Simulation summary

monoclinic ordered Y$_{3}$GeTe$_{0.5}$Se$_{1.5}$ (C2, No. 5) was studied in LDA (remark: doubtful: it includes the strain energy of another functional's geometry), where its E$_{mix}$ (ref. Y$_{3}$GeTe$_{2}$ and Y$_{3}$GeSe$_{2}$, both Immm) equals 12.07 meV atom⁻¹.